Computed values

free-standing α-Al2O3 in the corundum structure (R-3c, (0001) slab, thickness = 8 cation layers), indexed with a = 4.8 Å, b = 4.8 Å, c = 13.0 Å, no adsorbates | r²SCAN+rVV10 (remark: not checked against measurements) | ⟨M–O⟩ bond length of 3-coordinated surface O atoms: 1.79 Å | avg. Bader charge of surface O (CN = 3): -1.65 e